Calculations on a water interstitial (H2O or 2 OH) in a-InGaZnO4 (low density, 5.53 g cm⁻³) (at a site beside a void where it rests at charge 0 as two hydroxyls, with O bonded to In at 2.11 Å, In at 2.16 Å, and O bonded to Ga at 1.89 Å, Zn at 2.02 Å) with HISS (remark: a learned potential made the glass; not checked against measurements, and a related check on crystals missed; one site in one model) yield an energy of two hydroxyls relative to the intact molecule of -0.99 eV.
Calculations on one added water molecule (whole or as two hydroxyls) in amorphous In-Ga-Zn oxide (In:Ga:Zn = 1:1:2) (at a site beside a void where it rests at charge 0 as two hydroxyls, with O bonded to Ga at 1.89 Å, Zn at 2.05 Å, and O bonded to Ga at 1.91 Å, In at 2.11 Å) with r²SCAN (remark: a learned potential made the glass; not checked against measurements, and a related check on crystals missed; one site in one model; includes a lasting rearrangement of the glass) yield an energy of two hydroxyls relative to the intact molecule of -0.27 eV.
With DD-PBE0, we obtain for one added water molecule (whole or as two hydroxyls) in amorphous In-Ga-Zn oxide (In:Ga:Zn = 1:2:1) (at a site beside a void where it rests at charge 0 as two hydroxyls, with O bonded to Zn at 2.02 Å, Ga at 2.05 Å, Ga at 2.05 Å, and O bonded to Zn at 2.03 Å, In at 2.12 Å) (remark: a learned potential made the glass; not checked against measurements, and a related check on crystals missed; one site in one model) an energy of two hydroxyls relative to the intact molecule of -0.47 eV.
Calculations on an interstitial H2O (molecular or as 2 OH) in a-In-Ga-Zn-O with In:Ga:Zn = 5:1:6 (mean over sites beside voids) with DD-PBE0 (remark: a learned potential made the glass; not checked against measurements, and a related check on crystals missed) yield an energy of two hydroxyls relative to the intact molecule of -0.52 eV.
Calculations on one added water molecule (whole or as two hydroxyls) in amorphous Ga-Zn oxide (Ga:Zn = 1:1) (at a site beside a void where it rests at charge 0 as two hydroxyls, with O bonded to Ga at 2.01 Å, Zn at 2.10 Å, Ga at 2.14 Å, and O bonded to Ga at 2.01 Å, Zn at 2.04 Å) with HSE06 (relaxed in HSE06) (remark: a learned potential made the glass; not checked against measurements, and a related check on crystals missed; one site in one model) yield an energy of two hydroxyls relative to the intact molecule of -0.22 eV.
Calculations on a single absorbed water molecule in amorphous Ga2O3 (as H2O or 2 OH) (at a site beside a void where it rests at charge 0 as a whole molecule, with O bonded to Ga at 2.20 Å) with DD-PBE0 (remark: a learned potential made the glass; not checked against measurements, and a related check on crystals missed; one site in one model) yield an energy of two hydroxyls relative to the intact molecule of 0.07 eV.
With r²SCAN, we obtain for an interstitial H2O (molecular or as 2 OH) in a-In-Ga-Zn-O with In:Ga:Zn = 10:1:1 (mean over sites beside voids) (remark: a learned potential made the glass; not checked against measurements, and a related check on crystals missed) an energy of two hydroxyls relative to the intact molecule of -0.76 eV.
With HISS, we obtain for one added water molecule (whole or as two hydroxyls) in amorphous In-Ga-Zn oxide (In:Ga:Zn = 4:1:1) (at a site beside a void where it rests at charge 0 as two hydroxyls, with O bonded to In at 2.25 Å, In at 2.28 Å, In at 2.46 Å, and O bonded to In at 2.30 Å, In at 2.36 Å, In at 2.43 Å, In at 2.55 Å) (remark: a learned potential made the glass; not checked against measurements, and a related check on crystals missed; one site in one model) an energy of two hydroxyls relative to the intact molecule of -1.45 eV.
Calculations on one added water molecule (whole or as two hydroxyls) in amorphous In-Ga oxide (In:Ga = 1:5) (at a site beside a void where it rests at charge 0 as two hydroxyls, with O bonded to Ga at 1.85 Å, Ga at 2.17 Å, and O bonded to Ga at 1.87 Å, Ga at 1.94 Å) with DD-PBE0 (remark: a learned potential made the glass; not checked against measurements, and a related check on crystals missed; one site in one model) yield an energy of two hydroxyls relative to the intact molecule of -0.10 eV.
With HSE06 (relaxed in HSE06), we obtain for an interstitial H2O (molecular or as 2 OH) in a-In-Ga-Zn-O with In:Ga:Zn = 3:1:1 (at a site beside a void where it rests at charge 0 as two hydroxyls, with O bonded to In at 2.18 Å, In at 2.25 Å, In at 2.27 Å, and O bonded to In at 2.20 Å, In at 2.21 Å) (remark: a learned potential made the glass; not checked against measurements, and a related check on crystals missed; one site in one model) an energy of two hydroxyls relative to the intact molecule of -0.33 eV.
With DD-PBE0, we obtain for one added water molecule (whole or as two hydroxyls) in amorphous In-Zn oxide (In:Zn = 1:1) (at a site beside a void where it rests at charge 0 as two hydroxyls, with O bonded to Zn at 1.95 Å, Zn at 2.12 Å, In at 2.15 Å, and O bonded to Zn at 2.01 Å, Zn at 2.14 Å, Zn at 2.23 Å) (remark: a learned potential made the glass; not checked against measurements, and a related check on crystals missed; one site in one model; includes a lasting rearrangement of the glass) an energy of two hydroxyls relative to the intact molecule of -0.19 eV.
Calculations on one added water molecule (whole or as two hydroxyls) in amorphous In-Zn oxide (In:Zn = 1:2) (at a site beside a void where it rests at charge 0 as two hydroxyls, with O bonded to Zn at 1.99 Å, In at 2.18 Å, In at 2.36 Å, and O bonded to In at 2.20 Å, In at 2.21 Å, Zn at 2.46 Å) with DD-PBE0 (remark: a learned potential made the glass; not checked against measurements, and a related check on crystals missed; one site in one model) yield an energy of two hydroxyls relative to the intact molecule of -0.87 eV.
Calculations on an interstitial H2O (molecular or as 2 OH) in a-In-Ga-Zn-O with In:Ga:Zn = 2:1:3 (at a site beside a void where it rests at charge 0 as two hydroxyls, with O bonded to Zn at 1.97 Å, Zn at 2.08 Å, In at 2.26 Å, and O bonded to Ga at 1.84 Å, Zn at 2.04 Å) with DD-PBE0 (remark: a learned potential made the glass; not checked against measurements, and a related check on crystals missed; one site in one model) yield an energy of two hydroxyls relative to the intact molecule of -0.26 eV.
Calculations on one added water molecule (whole or as two hydroxyls) in amorphous Ga-Zn oxide (Ga:Zn = 1:2) (at a site beside a void where it rests at charge 0 as two hydroxyls, with O bonded to Ga at 1.90 Å, Zn at 2.02 Å, Zn at 2.43 Å, and O bonded to Zn at 1.96 Å, Zn at 1.97 Å) with HSE06 (relaxed in HSE06) (remark: a learned potential made the glass; not checked against measurements, and a related check on crystals missed; one site in one model) yield an energy of two hydroxyls relative to the intact molecule of -0.35 eV.
With HISS, we obtain for an interstitial H2O (molecular or as 2 OH) in a-In-Ga-Zn-O with In:Ga:Zn = 3:2:1 (mean over sites beside voids) (remark: a learned potential made the glass; not checked against measurements, and a related check on crystals missed) an energy of two hydroxyls relative to the intact molecule of -0.55 eV.
Calculations on one added water molecule (whole or as two hydroxyls) in amorphous In-Ga oxide (In:Ga = 1:2) (at a site beside a void where it rests at charge 0 as two hydroxyls, with O bonded to In at 2.12 Å, In at 2.17 Å, and O bonded to Ga at 1.93 Å, In at 2.19 Å) with HSE (remark: a learned potential made the glass; not checked against measurements, and a related check on crystals missed; one site in one model) yield an energy of two hydroxyls relative to the intact molecule of -0.19 eV.
With r²SCAN, we obtain for one added water molecule (whole or as two hydroxyls) in amorphous Ga-Zn oxide (Ga:Zn = 1:5) (at a site beside a void where it rests at charge 0 as two hydroxyls, with O bonded to Zn at 1.95 Å, Zn at 1.96 Å, and O bonded to Zn at 2.02 Å, Ga at 2.05 Å, Zn at 2.06 Å) (remark: a learned potential made the glass; not checked against measurements, and a related check on crystals missed; one site in one model) an energy of two hydroxyls relative to the intact molecule of -1.12 eV.
With DD-PBE0, we obtain for an interstitial H2O (molecular or as 2 OH) in a-In-Ga-Zn-O with In:Ga:Zn = 2:1:1 (at a site beside a void where it rests at charge 0 as two hydroxyls, with O bonded to Zn at 2.06 Å, In at 2.11 Å, and O bonded to Ga at 1.85 Å, Zn at 2.04 Å) (remark: a learned potential made the glass; not checked against measurements, and a related check on crystals missed; one site in one model) an energy of two hydroxyls relative to the intact molecule of -0.45 eV.
Calculations on one added water molecule (whole or as two hydroxyls) in amorphous In-Zn oxide (In:Zn = 1:5) (at a site beside a void where it rests at charge 0 as two hydroxyls, with O bonded to Zn at 1.94 Å, Zn at 2.08 Å, Zn at 2.12 Å, and O bonded to Zn at 1.95 Å, Zn at 1.99 Å, Zn at 2.44 Å) with HSE06 (relaxed in HSE06) (remark: a learned potential made the glass; not checked against measurements, and a related check on crystals missed; one site in one model; includes a lasting rearrangement of the glass) yield an energy of two hydroxyls relative to the intact molecule of -0.92 eV.
Calculations on an interstitial H2O (molecular or as 2 OH) in a-In-Ga-Zn-O with In:Ga:Zn = 1:4:1 (at a site beside a void where it rests at charge 0 as two hydroxyls, with O bonded to Ga at 1.97 Å, In at 2.19 Å, and O bonded to Ga at 1.97 Å, Ga at 2.04 Å, Zn at 2.44 Å) with r²SCAN (remark: a learned potential made the glass; not checked against measurements, and a related check on crystals missed; one site in one model; includes a lasting rearrangement of the glass) yield an energy of two hydroxyls relative to the intact molecule of -0.28 eV.
Calculations on one added water molecule (whole or as two hydroxyls) in amorphous Ga-Zn oxide (Ga:Zn = 5:1) (at a site beside a void where it rests at charge 0 as two hydroxyls, with O bonded to Ga at 1.90 Å, Ga at 1.93 Å, Zn at 2.18 Å, and O bonded to Ga at 1.89 Å) with HSE06 (relaxed in HSE06) (remark: a learned potential made the glass; not checked against measurements, and a related check on crystals missed; one site in one model; includes a lasting rearrangement of the glass) yield an energy of two hydroxyls relative to the intact molecule of -0.03 eV.
Calculations on one added water molecule (whole or as two hydroxyls) in amorphous In-Ga oxide (In:Ga = 2:1) (at a site beside a void where it rests at charge 0 as two hydroxyls, with O bonded to In at 2.16 Å, In at 2.20 Å, In at 2.46 Å, and O bonded to Ga at 2.07 Å, Ga at 2.09 Å, In at 2.38 Å) with r²SCAN (remark: a learned potential made the glass; not checked against measurements, and a related check on crystals missed; one site in one model) yield an energy of two hydroxyls relative to the intact molecule of -0.82 eV.
With r²SCAN, we obtain for an interstitial H2O (molecular or as 2 OH) in a-In-Ga-Zn-O with In:Ga:Zn = 2:1:2 (at a site beside a void where it rests at charge 0 as two hydroxyls, with O bonded to Zn at 1.90 Å, In at 2.18 Å, and O bonded to Zn at 2.06 Å, Zn at 2.16 Å, Zn at 2.22 Å) (remark: a learned potential made the glass; not checked against measurements, and a related check on crystals missed; one site in one model; includes a lasting rearrangement of the glass) an energy of two hydroxyls relative to the intact molecule of -0.26 eV.
With HSE, we obtain for an interstitial H2O (molecular or as 2 OH) in a-In-Ga-Zn-O with In:Ga:Zn = 3:1:2 (mean over sites beside voids) (remark: a learned potential made the glass; not checked against measurements, and a related check on crystals missed) an energy of two hydroxyls relative to the intact molecule of -0.67 eV.